Compound; Functional; Newly formed Ru–I bond distance in product 1 [Å]; Mayer bond order of the first product's new ruthenium–iodine bond; Hirshfeld charge q(Ru) in the first product [e]; r(H–C) for the bond formed in the second product [Å]; Second-product Mayer bond order for the newly created H–C bond
gas-phase protolysis Ru(CH3)Cp(CO)2 + HI → Ru(CH3)I(CO)2 + CpH; ωB97X-D3(BJ); 2.56; 0.96; 0.36; 1.11; 0.92